rhombohedral MnAu$_{12}$Al$_{6}$ (No. 148)
functional: r²SCAN
Mn 3d PDOS per atom integrated over occupied states: 5.4
mean energy of the filled manganese 3d states measured from the Fermi level: -3.67 eV
Au 5d PDOS per atom integrated over occupied states: 9.7
mean energy of the filled gold 5d states measured from the Fermi level: -5.09 eV
Al 3p PDOS per atom integrated over occupied states: 2.4
mean energy of the filled aluminum 3p states measured from the Fermi level: -4.20 eV

orthorhombic K$_{3}$P$_{11}$ (No. 60)
functional: r2SCAN+rVV10
average electron effective mass: 1.30 m0